First-principles data

- Pd2Mo [#63]: HSE06 hybrid DFT calculated bandgap energy 0.0 eV
- Li2CsAs [#59], using the CsLi2Sb cell parameters: HSE06 hybrid DFT calculated bandgap energy 1.1 eV